tetragonal Ba1 In3 Pt1 in P4/nmm, no. 129 | vdW-DF3-opt1 | computed bandgap: 0.00 eV
trigonal As1 Ga1 Ra1 in P3m1, no. 156 | HISS | computed bandgap: 0.69 eV
hexagonal nickel dioxide (NiO2) in P63mc, no. 186 | rVV10 (remark: doubtful: it relaxed to a cell whose proportions differ from the given one's by over 8%) | computed bandgap: 0.75 eV
rhombohedral As5 B1 Ga2 In2(11-20) slab in R3m, no. 160, d_slab = 6.0 Å | DFT-PBEsol | computed bandgap: 0.16 eV
orthorhombic Ag2 Ge1 Te3(100) slab in Imm2, no. 44, d_slab = 8.9 Å | DFT-PBEsol | computed bandgap: 0.00 eV [experimental value: bulk Ag2 Ge1 Te3 (phase not stated): band gap 0.25 eV (thermal gap, transport)]
tetragonal Nb6 Pt1 V1(100) slab in I4/mmm, no. 139, d_slab = 11.4 Å | hybrid DFT (HSE06) | computed bandgap: 0.00 eV
Ta2NbRu2Cu in P4mm | DFT-PBEsol | computed bandgap: 0.00 eV
tetragonal Hf1 Ru1 Sc4(110) slab in P4/mmm, no. 123, d_slab = 4.5 Å | MS-B86bl | computed bandgap: 0.00 eV